First-principles data

crystal	symmetry	system	theory	remark	specific surface energy [J m-2]
RbCd$_{4}$P$_{3}$	R$\bar{3}$m	(10$\bar{1}$4) face	r²SCAN+rVV10	-	0.5
CaIn$_{2}$	P6$_{3}$/mmc	(20$\bar{2}$3) face	DFT-r2SCAN	-	0.8
MgBeSn$_{2}$P$_{4}$	I$\bar{4}$	(101) face	DFT-r2SCAN	-	0.8
Nb$_{2}$O$_{2}$(Se$_{2}$O$_{5}$)(SeO$_{3}$)$_{2}$	Pc	(100) face	DFT-r2SCAN	may be polar	1.0
Hf2S	P63/mmc	(10-10) surface	r²SCAN+rVV10	-	2.1
S$_{4}$N$_{2}$	P4$_{2}$nm	(111) face	DFT-r2SCAN	-	0.1
Gd$_{5}$Te$_{7}$	C2/m	(101) face	DFT-r2SCAN	-	0.4
Fe2Al9	P21/c	(11-1) surface	DFT-r2SCAN	-	1.4
FeSi-type PtAl	-	(110) face	DFT-r2SCAN	-	1.9
Ba3In	P63/m	(10-10) surface	DFT-r2SCAN	-	0.4
P$_{4}$O$_{7}$S	P$\bar{1}$	(110) face	r²SCAN+rVV10	-	0.2
Zn$_{2}$TiON$_{2}$	Cmc2$_{1}$	(101) face	DFT-r2SCAN	-	1.6
CaHgCd2Se4	I-42m	(110) surface	r²SCAN+rVV10	perhaps lowered by a distortion	0.4
Sn6Te5	C2/m	(131) surface	r²SCAN+rVV10	-	0.3
Nd$_{2}$GeBr$_{2}$	P$\bar{3}$m1	(0001) face	r²SCAN+rVV10	-	0.1
SmBiTe$_{3}$	R3m	(11$\bar{2}$0) face	r²SCAN+D4	-	0.6
Cd$_{11}$In	I4$_{1}$/amd	(321) face	DFT-r2SCAN	perhaps lowered by a distortion	0.5
Sc$_{4}$GeSe$_{2}$	Cmcm	(001) face	DFT-r2SCAN	-	0.8
monoclinic FeAsO$_{4}$	-	(11$\bar{2}$) face	r²SCAN+U	perhaps lowered by a distortion	0.8
NaHg$_{2}$In$_{2}$	I4/mmm	(110) face	DFT-r2SCAN	-	0.4
eta-Hf$_{3}$N$_{2}$	-	(01$\bar{1}$5) face	DFT-r2SCAN	-	1.8
NdMn$_{4}$Al$_{8}$	I4/mmm	(101) face	DFT-r2SCAN	-	1.6
(0001) SbSiTe3 surface	R-3, No. 148	-	r²SCAN+rVV10	-	0.1
Mg2Mo3O8	P63mc	(0001) surface	r²SCAN+U	may be polar	1.4
SrPd$_{4}$Ga$_{6}$	P$\bar{6}$m2	(20$\bar{2}$1) face	DFT-r2SCAN	-	1.0
Fe$_{7}$Pt$_{6}$	R$\bar{3}$m	(01$\bar{1}$2) face	DFT-r2SCAN	-	2.0
WFeB	Pnma	(103) surface	DFT-r2SCAN	-	3.3
Tc$_{2}$Al	I4/mmm	(107) face	DFT-PBEsol	-	3.1
Sc$_{4}$TaRu$_{5}$	P4/mmm	(110) face	DFT-r2SCAN	-	2.3
Zn$_{5}$In$_{2}$S$_{8}$	I$\bar{4}$m2	(100) face	DFT-r2SCAN	-	0.5
ZrNb2Pd9	I4/mmm	(118) surface	DFT-r2SCAN	-	2.0
Dy$_{6}$Ni$_{2}$Ga	Immm	(011) face, NM calculation	DFT-r2SCAN	-	1.2